DFT results

rhombohedral BiSbTeSe<sub>2</sub> (R3m) by DFT-HSE06 → mean hole mass within the layers in HSE06 0.13 mₑ
orthorhombic Sc<sub>2</sub>SeS<sub>2</sub> (Immm) by r2SCAN's bands fitted to HSE06's (with spin-orbit coupling) → band gap of the bands used, in HSE06 with spin-orbit coupling 2.08 eV
Hf3CuN (Cmcm) by DFT-r2SCAN → formation energy -0.95 eV per atom
KYGe2O6 (C2/c) by r2SCAN with independent particles and HSE06's gap → Abbe number 51.8, spread of the onset of absorption between polarisations 0.26 eV, electronic permittivity by independent particles 2.94, limiting solar efficiency of a film 500 nm thick 0.0 %, absorption coefficient at 589 nm 0.00 per μm
monoclinic Mg<sub>2</sub>Si<sub>2</sub>SbP<sub>3</sub> (C2) by G0W0@r2SCAN (with r2SCAN's spin-orbit coupling added) → theoretical least direct gap by G0W0 with spin-orbit coupling 1.82 eV, theoretical excess of the least direct gap over the band gap by G0W0 with spin-orbit coupling 0.00 eV
Ag4Mo5O17 (P-1) by DFT-HSE06 → formation energy -1.51 eV per atom
Ta3SiN2 (P63/mmc) by DFT-r2SCAN → volume 12.4 Å³ per atom
orthorhombic Th<sub>3</sub>In<sub>2</sub>C (130) (Cmmm) by DFT-r2SCAN → work function 3.22 eV
cubic Mn<sub>4</sub>Ir<sub>7</sub>Ge<sub>6</sub> (Im-3m) by DFT-r2SCAN → formation energy -0.36 eV per atom
Ag2ZnGa (Imm2) by DFT-r2SCAN → bulk modulus 96 GPa
Ag3FeV2O8 (C2/c) by DFT-r2SCAN → largest atomic moment 3.88 μB, magnetisation 0.00 T, lead of parallel spins over the best other order -8 meV per magnetic atom
monoclinic Cu<sub>2</sub>HgGeSeS<sub>3</sub> (Cm) by DFT-HSE06 → theoretical least direct gap 0.94 eV
rock salt MnO (Fm-3m) by r2SCAN+rVV10 → net magnetic moment 0.00 μB per atom
Ca3Cu4Si4 (Immm), (411) surface by DFT-r2SCAN → surface energy 0.97 J/m²
tetragonal La<sub>4</sub>SnSe<sub>3</sub> (I4/mmm) by the Boltzmann equation for a metal (r2SCAN, scaled by Ziman's formula, with PBEsol's spin-orbit correction) → phonon-limited resistivity at 77 K by Ziman's formula in r2SCAN, with any correction for spin-orbit coupling 5.61 μΩ cm
cubic Zr<sub>6</sub>Ru<sub>7</sub>Al<sub>16</sub> (Fm-3m), at: X by PBEsol, harmonic → lowest optical phonon at Γ (negative if imaginary) by PBEsol 60 cm⁻¹, highest phonon at Γ without the LO shift by PBEsol 385 cm⁻¹, lowest phonon among the waves that double the cell (negative if imaginary) by PBEsol -52 cm⁻¹, most imaginary phonon (negative, or 0 if there is none) by PBEsol -52 cm⁻¹, top of the phonon spectrum by PBEsol 389 cm⁻¹, lowest phonon at X (negative if imaginary) by PBEsol -52 cm⁻¹
Ho2InTe (Cmcm) by r2SCAN+rVV10 (remark: 4f levels left out) → theoretical band gap 0.00 eV
monoclinic CdMg$_2$O$_6$W (P2$_1$, monoclinic) by DFT-HSE06 → theoretical least direct gap 4.49 eV
pyrite-type RhTe<sub>2</sub> (110) by DFT-r2SCAN → surface energy 0.54 J/m²
Ba2WO5 (Pnma) by r2SCANh → volume 15.3 Å³ per atom
tetragonal MnFe<sub>2</sub>Co<sub>3</sub> (102) (P4/mmm) by DFT-r2SCAN → surface energy 2.79 J/m²
monoclinic Li<sub>11</sub>TiSb<sub>5</sub> (Cm) by DFT-r2SCAN → electronic permittivity 10.42, lowest optical vibration at Γ 62 cm⁻¹, highest vibration at Γ, with the longitudinal shift 418 cm⁻¹, mean frequency of the polar vibrations 146 cm⁻¹
ZnBeTe2 (I-42d), bands: hse06, direction: fastest, kelvin: 300, field: 100, length: 50 by ensemble Monte Carlo (on r2SCAN's valleys corrected by HSE06) (remark: with couplings borrowed from higher states) → maximum drift velocity of electrons 0.99 10⁷ cm/s, field at which electrons reach 90% of their maximum velocity 40 kV/cm, fall of the electrons' velocity between the field of its maximum and twice that field 8 %, drift velocity of electrons at 100 kV/cm 0.95 10⁷ cm/s, mean energy of electrons at 100 kV/cm 0.193 eV, mean velocity of electrons over their first 50 nm at 100 kV/cm 1.14 10⁷ cm/s
triclinic PbCu<sub>3</sub>Mg<sub>3</sub>Cd<sub>2</sub>V<sub>6</sub>O<sub>24</sub> (P1) by r2SCAN+U → density 4.56 g/cm³, energy above competing phases 3 meV/atom